Calculations on Cd$_2$MgSeTe$_2$ (Imm2) with PET-OMAD-S (machine-learned potential) (remark: without LO-TO splitting) yield a maximum zone-center phonon frequency (no LO-TO splitting) of 261 1/cm.

Calculations on Hf$_2$ZrRh$_6$Ga$_3$ (Immm) with PET-MAD-S 1.6 (machine-learned potential) yield an atomic volume of 15.5 Å³ per atom.